Simulation summary

| formula | symmetry | case | functional | result |
|---|---|---|---|---|
| HfZrO4 | P2_1 | bismuth replacing hafnium, atomically ordered alloy | DD-RSH-CAM | distance from the Bi atom to its nearest neighbour, O (charge +1) 2.03 Å; displacement of the Bi atom from the lattice site (charge +1) 0.05 Å; distance from the Bi atom to its nearest neighbour, O (charge -1) 2.18 Å; displacement of the Bi atom from the lattice site (charge -1) 0.10 Å |
| MgAl2O4 spinel | - | bismuth replacing aluminum | DFT (r2SCAN) | distance from the Bi atom to its nearest neighbour, O (charge +2) 2.07 Å; displacement of the Bi atom from the lattice site (charge +2) 0.00 Å; distance from the Bi atom to its nearest neighbour, O (charge -2) 2.31 Å; displacement of the Bi atom from the lattice site (charge -2) 0.01 Å; distance from the Bi atom to its nearest neighbour, O (charge -3) 2.42 Å; displacement of the Bi atom from the lattice site (charge -3) 0.01 Å |